With r²SCAN, we obtain for tetragonal VTaO4 [I41md] a total magnetic moment per atom of 0.33 μB per atom.